Simulation summary

| Crystal | Space group | expt. | Functional | Result |
|---|---|---|---|---|
| rocksalt barium oxide | - | refractive index = 1.98 (at 589.3 nm, 293 K) | an independent-particle absorption spectrum (r2SCAN, shifted to G0W0's gap) | birefringence at 285 nm 0.000; index of refraction n for 285 nm light 2.14; calculated absorption onset offset E_onset − Eg 0.24 eV |
| RbK2Te3 | Cmcm, #63 | - | r2SCAN+rVV10 | E_f -0.97 eV/atom |
| LiYSe2 | R3m, #160 | - | HSE06 | calculated smallest direct gap 2.12 eV |
| PbI2 | Pn-3m | PbI2 (P-3m1): electronic permittivity = 6.1 (in the basal plane, infrared reflectivity) | r²SCAN | ion-clamped dielectric constant (r²SCAN) 5.45 |